## cyclic adsorbate CH(SiI3)CHCHCHCH on the silicon-terminated (011) facet of RhSi (MnP-type phase, lattice constants b < a < c)
detailed balance with unit sticking on rev-vdW-DF2 results
remark: this method missed its lab check on binding energies
log10(kd/s⁻¹) for desorption at 200 °C: 0.2
log10(kd/s⁻¹) for desorption at 300 °C: 3.6
log10(kd/s⁻¹) for desorption at 400 °C: 6.0

## Ga2O3 in the amorphous state, Ga atom (neighbours O at 1.85, 1.85, 1.86 and 1.89 Å; nearest metal Ga at 3.02 Å; 4.64 Å from the defect) at an O vacancy holding one H (charge 0; as H on metal; the missing O was bonded to 3 Ga; nearest metals Ga at 1.8 Å, Ga at 2.0 Å, Ga at 2.1 Å, Ga at 3.2 Å and Ga at 3.4 Å)
DFT (r2SCAN) results
remark: a learned potential made the glass; this form is never the stable one in HSE06
s contribution to the local spin moment in the PAW sphere: 0.003 electrons
np↑ − np↓ within the atomic PAW sphere: 0.003 electrons
atomic d spin population ρd within the PAW radius: 0.001 electrons

## isolated La⁰–Tl⁰ atom pair, lowest electronic state found, head-on collision, by centre-of-mass energy
scalar-relativistic CCSD(T) results
remark: not checked against measurements; less sure, as one determinant describes the pair poorly
distance of closest approach at 1000 eV: 0.790 Å

## BaBi3 in Pm-3m, r2SCAN structure
r2SCAN + spin-orbit coupling results
remark: without dispersion, so weakly bound layers or chains may lie too far apart; the lattice has imaginary phonons at 295 K in one or more functionals
ballistic conductance per unit area across the (001) plane: 0.405 ×10¹⁵ S/m²
ballistic conductance per unit area across the (110) plane: 0.407 ×10¹⁵ S/m²
ballistic conductance per unit area across the (111) plane: 0.416 ×10¹⁵ S/m²

## Mo(N(CH3)2)2 adsorbed on Si-terminated tetragonal MoSi2(112)
r2SCAN+rVV10//rev-vdW-DF2 results
remark: the same calculation in rev-vdW-DF2 missed its lab check
formation energy referenced to solid Mo and gas-phase CH4, NH3 and H2: 1.56 eV

## dissociation step *CCCCC → *CCC + *C2 on the Al-terminated (001) facet of theta-phase CuAl2
RPBE//rev-vdW-DF2 results
remark: not checked against measurements; the surface itself rearranges
ΔrE for separately adsorbed species: 0.56 eV

## amorphous SiO2 surface with an OH density of 4.1 nm⁻², etch step (*O)2SiF2 + H2O(g) → (*O)SiF2(OH) + *OH (H2O breaking the Si-O back bond), at a site where one Si atom starts bonded to F at 1.58, F at 1.58, O at 1.59, O at 1.61 Å, 1.45 nm² cell
r2SCAN+rVV10 results
remark: one patch of a glass that a learned potential made; one site of one small amorphous model; the reference surface relaxed to a lower form; the surface is metastable, as it has a lower form
zero-point vibrational energy correction to the barrier from the adsorbed state: -0.12 eV
ΔZPE of the transition state relative to the separated reactants: -0.01 eV
zero-point energy contribution to the adsorption energy prior to reaction: 0.11 eV
zero-point correction to ΔEr, infinitely separated reactants to product: 0.08 eV

## Mg atom inserted into amorphous Si3N4, Fermi level at mid-gap
HSE06 on r2SCAN geometries results
remark: not checked against measurements; a learned potential made the glass; no lower charge was tried; the guest binds to a flaw of the glass in some cells
energetically favored charge state: 0.00 e

## the aqueous cleavage of the Ge-Sn bond of Ge(OH)3-SnH3 (a cluster model of GeSn) by OH⁻, 3 further explicit waters, etchant at 1 mol/L, associative path
r2SCAN-D4/SMD//B3LYP-D4 results
remark: this method missed its lab check
G_rel of the reactant complex (RC) at 25 °C, with the infinitely separated reactants set to zero: 2.2 kJ mol⁻¹
ΔG‡(TS1) vs. separated reactants (Ge–O formation, 25 °C): 26.7 kJ mol⁻¹
Gibbs free energy of the first intermediate (adduct) relative to the separated reactants at 25 °C: 12.5 kJ mol⁻¹
ΔG‡(TS2) with respect to the separated reactants for Ge–Sn bond scission at 25 °C: 40.9 kJ mol⁻¹
ΔG(IM2) relative to isolated reactants (bond cleaved, new group on central atom, T = 25 °C): 21.3 kJ mol⁻¹
free energy of the H-transfer transition state TS3 relative to the isolated reactants at 25 °C: 56.9 kJ mol⁻¹

## Ag at the coincidence-site-lattice (CSL) interface of Cu(111) and trigonal Ta2N(0001) with Ta termination, substituting for Cu 1.0 Å from the interface plane, one solute atom per 0.72 nm², matched at 13:9 surface cells, rotated by 13.9°, Ta2N strained by -1.2% and -1.2%
DFT (r2SCAN) results
remark: not checked against measurements; an idealized interface, with no sites tried inside the Ta2N
E_seg vs. substitutional solute in bulk Cu (E_seg < 0: segregation favored): 0.14 eV

## NH3 adsorbed on GaN(10-10) whose surface Ga and N atoms each bind a single F and a single H, respectively, coverage 1.01 per nm², intact
rev-vdW-DF2//r2SCAN+rVV10 results
remark: not checked against measurements
adsorption energy, defined as E(adsorbate/surface) − E(surface) − E(free adsorbate): -0.65 eV

## extra Li atom in densified amorphous SiO2, charge 0, mean over cells
HSE06 on r2SCAN geometries results
remark: not checked against measurements; the glass is a bond-switching model; charge or spin leaves the guest in some cells
energy barrier to migrate 10 Å from the most stable site: 0.94 eV

## clean bixbyite In2O3(111), reaction In* + TaF5(g) → [1 Ta in In's place, with 2 F adsorbed]* + InF3(g) at a top In atom (originally bonded to 5 O), 1.78 nm² cell
ωB97M-V//r2SCAN+rVV10 results
remark: not checked against measurements
ΔE of the conversion reaction: 0.25 eV

## low-density amorphous structure of InGaZnO4 at 5.53 grams per cubic centimetre, Ga atom (bonded to 5 O; 3.40 Å from the defect) at interstitial H (charge -1; as a hydroxyl; nearest metals Ga at 2.4 Å, Zn at 2.5 Å, Zn at 2.5 Å, Zn at 2.9 Å and Ga at 3.1 Å)
HSE06 on r2SCAN geometries results
remark: such values missed their lab check; a learned potential made the glass; it may ionize in a larger cell; metals trap two of the electrons, and in HSE06 such forms are almost never as stable as charge +1; includes a lasting rearrangement of the glass; the sign means little, as η is near 1
C_Q (e²qQ/h) of ⁷¹Ga: -14.7 MHz

## rutile SnO2 in P42/mnm, Ge on Sn's site, with the pure elements as reservoirs
rev-vdW-DF2 with HSE06 band edges results
remark: not checked against measurements
formation energy (EF = Eg/2): 0.35 eV
most stable charge state with the Fermi level at midgap: 0.00 e

## H_i near the Al2O3/GaN(0001) interface, 3.5 Å into the GaN from interface 2, the N face, (000-1), of GaN against Al2O3, bonded to 1 N at charge +1, bonded to 3 Ga at charge -1
hybrid DFT (HSE06) results
remark: one site in one model; shallow levels aren't counted; its depth differs with its charge
charge state with minimum formation energy at the GaN VBM: 1 e
q (EF at GaN CBM): -1 e

## reaction Ru(CH3C(CH2)CC(CH2)CH3)(EtCp)* → Ru(EtCp)* + CH3C(CH2)CC(CH2)CH3* on Ru(10-11)
optB88-vdW//rev-vdW-DF2 results
remark: this method puts whole depositions too far uphill
ΔrE for separately adsorbed species: -0.84 eV

## β-Si3N4(0001) with 6.0 NH2 and 6.0 NH per nm², after replacing 6.0 NH2 per nm² by Br, 1.50 nm² cell
r2SCAN+rVV10 results
mean net atomic charge (Bader) of added Br with 1 Si neighbours: -0.72 e
average Br-Si distance for added Br with 1 bonded Si neighbors: 2.242 Å

## polar orthorhombic (Pca21) HfO2 with Gd on 6.25% of the cation sites and compensating vacancies on 1.56% of the O sites, (001) film at -1% biaxial strain, one quasi-random Hf30Gd2O63 cell
r2SCAN+rVV10 results
density (ρ): 10.464 g/cm³
effective polar phonon frequency ω_eff: 312 cm^-1

## Cu in place of one Pd atom 4.5 Å below the Pd(111) surface
RPBE on rescaled rev-vdW-DF2 geometries results
remark: the same calculation in rev-vdW-DF2 missed its lab check on pure metals
reaction energy ΔE for host + Cu(s) → Cu-substituted host + Pd(s): -0.28 eV

## NbCl5/α-Al2O3(0001) (clean surface), coverage 0.73 per nm², intact
r2SCAN+rVV10 results
remark: at best metastable, as a reacted form is lower in r2SCAN+rVV10
shortest Nb(adsorbate)-O(surface) bond length: 2.13 Å
shortest Cl(adsorbate)-Al(surface) bond length: 2.19 Å
largest change in d(Nb–Cl) from the free to the adsorbed molecule: 0.313 Å

## monoclinic ZrO2 in P21/c, Hg on Zr's site, net spin 1 μB at charge -1 and 0 μB at charge -2
hybrid DFT (HSE06) results
remark: one charge is never the lowest (negative U); such values missed their lab check
Franck–Condon energy EFC in final charge state -1, from the ground-state geometry of initial charge state -2: 0.82 eV
Huang–Rhys S of the final charge state -1 after a vertical transition at the geometry of charge state -2: 25
energy of the effective phonon mode at charge -1, 1D configuration coordinate for the -1/-2 transition: 25 meV
Franck–Condon energy EFC in final charge state -2, from the ground-state geometry of initial charge state -1: 0.97 eV
Huang–Rhys S of the final charge state -2 after a vertical transition at the geometry of charge state -1: 30
energy of the effective phonon mode at charge -2, 1D configuration coordinate for the -1/-2 transition: 26 meV

## bare (110)-oriented molybdenum surface, surface Mo atom (bonded to H and 10 Mo, and to Ge of the adsorbate; level with the adsorbate-free surface's top heavy atom; one of 3 alike) beside reacted GeH4 (split into GeH (on Mo) and 3 × H (on Mo)), coverage 0.89 per nm²
r2SCAN on r2SCAN+rVV10 geometries results
remark: other products may be lower
atoms-in-molecules (AIM) charge on Mo in the ground state: 0.17 e
Q_Bader of Mo (final state, incl. core-hole charge): -0.30 e
range of initial-state Mo 3d5/2 core-level shifts among like atoms (max − min): 0.12 eV

## H-saturated Si0.5Ge0.5(100)-(2×1) with one H per dimerized surface atom, band of the Ge-H stretch of GeH bonded to three Si (mixed with the Ge-H stretch of GeH bonded to Ge and two Si; one mode per cell), 1.2 nm² cell
DFT (PBEsol) results
remark: not checked against measurements; one random arrangement of the alloy
absolute IR intensity A per cell (E-field perpendicular to the surface): 44 km/mol